First-principles data

Crystal; Space group; System; Method; Remark; Result
NaGaSe2; I-42d, No. 122; -; DFT-PBEsol; -; "a-axis length 6.660 angstrom; lattice constant c 9.421 angstrom; crystal density 3.984 g/cm^3; mean NN distance 2.528 angstrom"
CaSnF2I2; -; atomically thin sheet; DFT (LDA); -; "a-axis length 3.952 angstrom; mean NN distance 2.645 angstrom; vertical distance between the top and bottom atoms 5.881 angstrom"
Cu2CdSnO4; C2/m, No. 12; biaxially strained by -1.2% in the (100) plane; DFT-PBEsol; -; "a-axis length 11.83 angstrom; lattice parameter b 3.219 angstrom; lattice constant c 5.841 angstrom; crystal density 6.400 g/cm^3; mean NN distance 1.911 angstrom; d_min(Sn–first shell) 2.043 angstrom"
Sn3GeSe4; Pm; -1% biaxial strain in the (001) plane; r²SCAN+rVV10; -; "a-axis length 4.529 angstrom; lattice parameter b 4.003 angstrom; lattice constant c 11.44 angstrom; crystal density 5.961 g/cm^3; mean NN distance 2.680 angstrom; d_min(Sn–first shell) 2.734 angstrom"
RbFePBr; Cc, No. 9; uniaxial strain ∥ [001]: +1%; DFT-PBEsol; doubtful; "a-axis length 7.293 angstrom; lattice parameter b 11.79 angstrom; lattice constant c 5.290 angstrom; crystal density 3.951 g/cm^3; mean NN distance 2.484 angstrom; d_min(Rb–first shell) 3.397 angstrom"
HfSSe; P3m1; +1.5% biaxial strain in the (0001) plane; PBE+D3(BJ); -; "a-axis length 3.715 angstrom; lattice constant c 5.875 angstrom; crystal density 6.846 g/cm^3; mean NN distance 2.595 angstrom; d_min(Hf–first shell) 2.551 angstrom; longest Hf bond length in the first coordination shell 2.683 angstrom"
WMoN2Br2; P-6m2, No. 187; 10 GPa; PBE+D3(BJ); -; "a-axis length 2.973 angstrom; lattice constant c 10.51 angstrom; crystal density 9.650 g/cm^3; mean NN distance 2.328 angstrom; d_min(N–first shell) 2.064 angstrom; longest N bond length in the first coordination shell 2.290 angstrom"
Ta2NbC3; P-3m1, No. 164; 6 GPa; DFT-PBE; -; "a-axis length 3.149 angstrom; lattice constant c 7.711 angstrom; crystal density 12.31 g/cm^3; mean NN distance 2.220 angstrom; d_min(Nb–first shell) 2.235 angstrom; longest Nb bond length in the first coordination shell 2.235 angstrom"
Rb6FeSb3; P21/m, No. 11; -; DFT-PBE; -; "a-axis length 10.80 angstrom; lattice parameter b 6.299 angstrom; lattice constant c 12.45 angstrom; conventional-cell β 102.5 deg"
La4MnFe3Si4; P-4m2; +3% biaxial strain in the (110) plane; DFT-PBEsol; -; "a-axis length 4.102 angstrom; lattice constant c 14.45 angstrom; crystal density 6.088 g/cm^3; mean NN distance 2.559 angstrom; d_min(Fe–first shell) 2.325 angstrom; longest Fe bond length in the first coordination shell 2.342 angstrom"
InGaNAs; R3m, No. 160; -; DFT-PBE; -; "a-axis length 3.713 angstrom; lattice constant c 19.84 angstrom; crystal density 5.751 g/cm^3; mean NN distance 2.274 angstrom; d_min(As–first shell) 2.535 angstrom; longest As bond length in the first coordination shell 2.571 angstrom"
In3V2As3; R32, No. 155; -; DFT-PBEsol; -; "a-axis length 7.852 angstrom; lattice constant c 8.620 angstrom; crystal density 7.263 g/cm^3; mean NN distance 2.640 angstrom"